Simulation summary

dissociative electron attachment to gas-phase AlH(CF3) yielding Al(CF3)⁻ + H / PBE0-D3(BJ)//ωB97X-D3(BJ) (remark: not checked against measurements) / thermochemical onset at 0 K 1.15 eV
gas-phase dissociative electron attachment e⁻ + InMe2(OAc) → InMe(OAc) + CH3⁻ / B2GP-PLYP-D3(BJ)//ωB97X-D3(BJ) (remark: not checked against measurements) / thermochemical onset at 0 K 2.77 eV
the gas-phase dissociative electron attachment e⁻ + SiFBrI → SiBrI + F⁻ / r2SCAN-D4//ωB97X-D3(BJ) (remark: not checked against measurements) / thermochemical onset at 0 K 1.61 eV
gas-phase dissociative electron attachment e⁻ + HtBu-amd → CH3C(NH)NC(CH3)3 + tBu⁻, parent molecule: N,N'-di-tert-butylacetamidine / r2SCAN-D4//ωB97X-D3(BJ) (remark: not checked against measurements) / thermochemical onset at 0 K 3.10 eV